When Hf on La's site next to a vacancy of La in hexagonal La2O3 [P-3m1] (charge -2, on the O site with 4 La at 2.37 to 2.45 Å, atom: Hf with 6 O at 2.05 to 2.26 Å, part of the defect) is calculated with PBEsol ΔSCF on r2SCAN geometries (remark: such values missed their lab check, which had only other elements; the frozen core may make Hf's shifts 10 to 20% too large), the Hf 4f binding energy minus that of hafnium substituting for lanthanum in charge state +1 is -0.44 eV.